Calculated properties

Within PET-OMAD-S (machine-learned potential), Pb₂ZrSnO₆ (P4mm) (-1.2% strain applied along the [001] axis) is found to have a strain-induced change in total energy of 1.131 meV per atom and a uniaxial tensile stress (negative in compression) of -2.201 GPa.

Within MACE-MPA-0 (machine-learned potential), rutile-type iridium(IV) oxide (+2% [001] uniaxial strain, lateral dimensions fixed) is found to have a strain-induced change in total energy of 6.319 meV per atom and a uniaxial tensile stress (negative in compression) of 8.909 GPa.

Ga₂Al₄PAs₅ (P3m1) (under +1.2% shear between [0001] and [11̄00]) was studied in DFT (PBEsol), where its strain-induced change in total energy equals 0.330 meV per atom and its shear component of the stress tensor equals 0.394 GPa.

Within PET-OMAD-S (machine-learned potential), RbSrLaTeO₆ (F4̄3m) (+0.8% (111) biaxial strain) (remark: doubtful: the cells may differ in a second way, such as a distortion that only some of them made, so their differences needn't come from the stated change) is found to have a strain-induced change in total energy of -10.24 meV per atom and a mean in-plane stress (negative in compression) of -0.510 GPa.

Within PET-OMat-S (machine-learned potential), Fe2PtPdNi4 (Pmmm) (+1% biaxial strain in the (001) plane) is found to have a strain-induced change in total energy of 1.744 meV per atom and a mean in-plane stress (negative in compression) of 2.220 GPa.

Within PET-OMAD-S (machine-learned potential), Cs₂Ge₂Cl₃Br₃ (Cm) (under +0.75% shear between [001] and [010]) is found to have a strain-induced change in total energy of 0.017 meV per atom and a shear component of the stress tensor of 0.037 GPa.

Sr2PbTiO6 (P4mm) (+1.5% shear strain between [110] and [001]) was studied in PET-OMat-S (machine-learned potential), where its strain-induced change in total energy equals 0.241 meV per atom and its shear component of the stress tensor equals 0.361 GPa.

Pb₃S₂Se (I4/mmm) (+1% strain applied along the [001] axis) was studied in DFT (PBEsol), where its strain-induced change in total energy equals 1.126 meV per atom and its uniaxial tensile stress (negative in compression) equals 1.323 GPa.

Within DFT (PBE), YCd₄PO₄ (P4/mmm) (biaxially strained by +2.4% in the (001) plane, cell otherwise fixed) (remark: doubtful) is found to have a strain-induced change in total energy of 13.03 meV per atom.

GeSi₂O₆ (C2) (-1.5% (001) biaxial strain) was studied in CHGNet 0.3.0 (machine-learned potential), where its strain-induced change in total energy equals 1.208 meV per atom and its mean in-plane stress (negative in compression) equals -0.957 GPa.

CdGeSb₂Te₅ (P3m1) (biaxially strained by -2.25% in the (0001) plane, cell otherwise fixed) was studied in rev-vdW-DF2, where its strain-induced change in total energy equals 10.24 meV per atom and its mean in-plane stress (negative in compression) equals -2.362 GPa.

cubic caesium lead fluoride (+2% (001) biaxial strain) was studied in WC, where its strain-induced change in total energy equals 5.836 meV per atom and its mean in-plane stress (negative in compression) equals 1.937 GPa.

TiTaW2 (P-3m1) (-1% uniaxial strain along [11-20]) was studied in PET-OMAD-S (machine-learned potential), where its strain-induced change in total energy equals 0.699 meV per atom and its uniaxial tensile stress (negative in compression) equals -1.377 GPa.

Mn₂SeTe (P6̄m2) (-2.4% (0001) biaxial strain) was studied in PET-OMat-S (machine-learned potential), where its strain-induced change in total energy equals 4.582 meV per atom and its mean in-plane stress (negative in compression) equals -1.219 GPa.

Within PBE+D3(BJ), Sb2S3 (C2/m) (+3% biaxial strain in the (001) plane, other dimensions held) is found to have a strain-induced change in total energy of 10.77 meV per atom and a mean in-plane stress (negative in compression) of 2.213 GPa.

Within EAM (force field), WMoCuAl₅ (P4/mmm) (-3% (110) biaxial strain) is found to have a strain-induced change in total energy of 18.13 meV per atom and a mean in-plane stress (negative in compression) of -6.194 GPa.

silicon dicarbide (P3̄m1) (-0.5% (0001) biaxial strain) was studied in DFT (r2SCAN), where its strain-induced change in total energy equals 0.990 meV per atom and its mean in-plane stress (negative in compression) equals -3.061 GPa.

A 2D slab of Bi₂BrICl₄ (under an in-plane biaxial strain of +1.5%) was studied in PET-OMAD-S (machine-learned potential), where its strain-induced change in total energy equals 1.171 meV per atom and its mean normal membrane stress (tension positive) equals 0.225 N/m.

TiTaO₄ (Pmn2₁) (+2% (100) biaxial strain) was studied in PET-OMat-S (machine-learned potential), where its strain-induced change in total energy equals 9.738 meV per atom and its mean in-plane stress (negative in compression) equals 6.554 GPa.

Fe2Co3Ni2 (I4mm) (+2.4% uniaxial strain along [110]) was studied in PET-OMat-S (machine-learned potential), where its strain-induced change in total energy equals 1.466 meV per atom and its uniaxial tensile stress (negative in compression) equals 1.859 GPa.

MgHgS2 (R3m) (-3.6% biaxial strain in the (0001) plane) was studied in DFT (PBEsol), where its strain-induced change in total energy equals 19.03 meV per atom and its mean in-plane stress (negative in compression) equals -3.524 GPa.

TiSnS3Se (P3m1) (-4.5% biaxial strain in the (0001) plane, other dimensions held) was studied in DFT (LDA), where its strain-induced change in total energy equals 53.04 meV per atom and its mean in-plane stress (negative in compression) equals -10.17 GPa.

Within PET-OMat-S (machine-learned potential), ScAlO3 (R3c) (+1.6% biaxial strain in the (0001) plane, other dimensions held) is found to have a strain-induced change in total energy of 8.186 meV per atom and a mean in-plane stress (negative in compression) of 7.837 GPa.

Within DFT (PBEsol), Si₂SnGe (P31m) (biaxially strained by -3% in the (0001) plane, cell otherwise fixed) is found to have a strain-induced change in total energy of 26.06 meV per atom and a mean in-plane stress (negative in compression) of -6.211 GPa.

YScN₂ (P4/mmm) (-4.5% [100] uniaxial strain, lateral dimensions fixed) was studied in PET-OMat-S (machine-learned potential), where its strain-induced change in total energy equals 31.33 meV per atom and its uniaxial tensile stress (negative in compression) equals -17.62 GPa.

Within DFT (r2SCAN), Hg₅S₄Te (I4̄m2) (+1% (100) biaxial strain) is found to have a strain-induced change in total energy of 1.240 meV per atom and a mean in-plane stress (negative in compression) of 0.736 GPa.

Ba₂TiZrO₆ (P4/mmm) (-2% strain applied along the [100] axis) was studied in PET-OMAD-S (machine-learned potential), where its strain-induced change in total energy equals 4.370 meV per atom and its uniaxial tensile stress (negative in compression) equals -5.210 GPa.

Within MACE-MPA-0 (machine-learned potential), chalcopyrite CuInSe2 (I-42d) (+0.75% uniaxial strain along [110]) is found to have a strain-induced change in total energy of 0.230 meV per atom and a uniaxial tensile stress (negative in compression) of 0.387 GPa.

α-LiAlO2 (R-3m) (+1.2% biaxial strain in the (0001) plane) was studied in rigid-ion Morse (force field), where its strain-induced change in total energy equals 3.620 meV per atom and its mean in-plane stress (negative in compression) equals 5.964 GPa.

Sn₅S₃Se₇ (P3m1) (+1.5% (0001) biaxial strain) was studied in rev-vdW-DF2, where its strain-induced change in total energy equals 3.835 meV per atom and its mean in-plane stress (negative in compression) equals 1.604 GPa.

CdZn₂S₃ (I4̄m2) (biaxially strained by +2% in the (001) plane, cell otherwise fixed) was studied in PET-OMat-S (machine-learned potential), where its strain-induced change in total energy equals 7.067 meV per atom and its mean in-plane stress (negative in compression) equals 2.468 GPa.

Within DFT (r2SCAN), HgZnSe2 (P3m1) (+1% biaxial strain in the (0001) plane, other dimensions held) is found to have a strain-induced change in total energy of 1.804 meV per atom and a mean in-plane stress (negative in compression) of 1.169 GPa.